Formula & Symmetry & System & Method & Remark & Specific surface energy [J/m^2] \\
\hline
Tl3SiTe3(001) surface & P-1 & - & r2SCAN+rVV10 & - & 0.30 \\
B20 PtGa(100) surface & - & - & r²SCAN & - & 1.15 \\
U2Ir(201) surface & C2/m & - & r²SCAN & - & 1.00 \\
Sc4V23Ge24Sb(010) surface & C2 & - & r²SCAN & - & 1.40 \\
triclinic BiNiO3(001) surface & - & - & r2SCAN+U+rVV10 & may be polar & 1.12 \\
ordered Rb0.5K0.5Cl(10-14) surface & R-3m & - & r²SCAN & - & 0.14 \\
Fe5Ni4 & I4/mmm & (100) surface & r²SCAN & - & 2.42 \\
Y2AgS(010) surface & Cmcm & - & r²SCAN & - & 0.80 \\
NbFeP & Pnma & (013) surface, no spin & r²SCAN & - & 2.55 \\
InSn2Bi(101) surface & Pmmn & - & RPBE & - & 0.23 \\
CuBSeS(110) surface & I212121 & - & r²SCAN & - & 0.31 \\
V2TcOs(311) surface & Fm-3m & - & r²SCAN & - & 3.35 \\